According to r²SCAN+rVV10, the (010) surface of ScGaN2 (C2/m) (7.7 Å film) (remark: doubtful: the cell's symmetry or starting geometry may have kept it from a lower structure) has an ionization potential of 4.25 eV.
At the vdW-DF level, a two-dimensional crystal of CrSnInF6 (P3, no. 143) (1L) (remark: doubtful) shows an ionization potential of 7.64 eV.
According to PBE0@PBE, the (010) surface of Ca2ZrSnS6 (P21/c) (10.5 Å film) has an ionization potential of 7.05 eV.
According to BLYP, a two-dimensional crystal of ZrSSe (remark: doubtful) has an ionization potential of 5.44 eV.
At the r2SCAN level, the (100) surface of CuInS2 (Pnma) (6.4 Å film) shows an ionization potential of 5.94 eV. In the lab, CuInS2 (I-42d) shows an ionisation energy of 5.05 eV.
At the HSE06 level, the (110) facet of SnTa2O6 (C2/m, no. 12) (thickness t = 10.6 Å) shows an ionization potential of 7.83 eV.
According to PBEsol, the (110) facet of TaN (I4_1md, no. 109) (thickness t = 13.3 Å) has an ionization potential of 3.25 eV.
According to N12, a two-dimensional crystal of Ga2TeS has an ionization potential of 5.27 eV.
According to LDA, a neutral missing Si atom (next to 4 Si) in a sheet of Si2Se (simulation box of 24 atoms) (remark: doubtful) has an ionization potential of 4.93 eV.
According to LDA, the (110) surface of wolframite-type ScTaO4 (P2/c) (7.3 Å film) has an ionization potential of 6.91 eV.
At the r²SCAN+D3(BJ)-ATM level, the (100) surface of GaAl2AsSb2 (I-4m2) (4.2 Å film) shows an ionization potential of 5.18 eV.
At the rev-vdW-DF2 level, the (010) facet of AlGa5N3Sb3 (Cm, no. 8) (thickness t = 16.7 Å) shows an ionization potential of 4.82 eV.
According to HISS, the (010) facet of VAgK2S4 (Fddd, no. 70) (thickness t = 6.4 Å) has an ionization potential of 5.62 eV.
At the HISS level, the (001) facet of Ca2SiO4 (C2/c, no. 15) (thickness t = 11.9 Å) shows an ionization potential of 8.27 eV.
According to HSE06+D3, a two-dimensional crystal of InSbSeTe2 (R-3m, no. 166) (1L) (remark: doubtful) has an ionization potential of 5.72 eV.
According to r2SCAN, the (001) facet of AgScTe2 (P-42_1m, no. 113) (thickness t = 18.2 Å) has an ionization potential of 5.12 eV.
According to TASK, the (11-20) surface of ScInSe2 (R-3m) (9.6 Å film) has an ionization potential of 4.11 eV.
According to HSE12, the (101) facet of GaKPo2 (I4/mcm, no. 140) (thickness t = 8.2 Å) has an ionization potential of 5.04 eV.
At the TASK level, a two-dimensional crystal of TiHf2S5Se shows an ionization potential of 6.46 eV.
At the PBEsol level, a sheet of Zr3TiS8 shows an ionization potential of 6.21 eV.
At the LDA level, the (100) facet of NaCsPo (P4/nmm, no. 129) (thickness t = 10.7 Å) shows an ionization potential of 3.43 eV.
According to LDA, the (11-20) surface of LiAuC2 (P-6m2) (13.1 Å film) has an ionization potential of 6.18 eV.
According to r2SCAN, the (11-20) facet of In5N4P (R3m, no. 160) (thickness t = 7.2 Å) has an ionization potential of 5.18 eV.
At the SG4 level, the (001) facet of ZnMgS2 (Pnma, no. 62) (thickness t = 20.6 Å) shows an ionization potential of 5.53 eV.